At the HISS level, the (010) surface of GaAlS2Se (space group Cm) (7.5 Å film) shows a computed smallest direct gap of 3.437 eV.